Simulation summary

- LiCaAlSi2 in I-4m2: r²SCAN resistivity times mean free path along worst axis 30.9 ×10⁻¹⁶ Ω m²
- Co2H6PaV in R-3m: r²SCAN resistivity times mean free path along worst axis 62.2 ×10⁻¹⁶ Ω m², spin polarisation of current 95 %
- CuNi4W in C2/m: r²SCAN resistivity times mean free path along worst axis 13.7 ×10⁻¹⁶ Ω m², spin polarisation of current -1 %
- Au6CaZn3 in P1: r²SCAN resistivity times mean free path along worst axis 17.2 ×10⁻¹⁶ Ω m²
- Cu5Pd4Sb in P-1: r²SCAN resistivity times mean free path along worst axis 20.6 ×10⁻¹⁶ Ω m²
- Ni2InSi in P63/mmc: r²SCAN resistivity times mean free path along worst axis 22.8 ×10⁻¹⁶ Ω m²
- Co5TiY4 in P4/mmm: r²SCAN resistivity times mean free path along worst axis 21.5 ×10⁻¹⁶ Ω m², spin polarisation of current 23 %
- Ag3F8Sn in C222: r²SCAN resistivity times mean free path along worst axis 651 ×10⁻¹⁶ Ω m², spin polarisation of current -98 %
- Ni2ScZn3 in P6/mmm: r²SCAN resistivity times mean free path along worst axis 10.6 ×10⁻¹⁶ Ω m²
- LaP2Pd7 in I4/mmm: r²SCAN resistivity times mean free path along worst axis 29.8 ×10⁻¹⁶ Ω m²
- AlLaMnNi3 in P-6m2: r²SCAN resistivity times mean free path along worst axis 22.9 ×10⁻¹⁶ Ω m², spin polarisation of current -8 %
- Pb4Ti6Zr in R-3m: r²SCAN resistivity times mean free path along worst axis 73.5 ×10⁻¹⁶ Ω m²
- FeNiSn4 in P4/mcc: r²SCAN resistivity times mean free path along worst axis 18.5 ×10⁻¹⁶ Ω m², spin polarisation of current 67 %
- Ag2CLa8Ru in P-1: r²SCAN resistivity times mean free path along worst axis 40.2 ×10⁻¹⁶ Ω m², spin polarisation of current 6 %
- CuPtZr2 in P2_1/m: r²SCAN resistivity times mean free path along worst axis 22.1 ×10⁻¹⁶ Ω m²
- MoP2Pd in P6_3/mmc: r²SCAN resistivity times mean free path along worst axis 27.1 ×10⁻¹⁶ Ω m²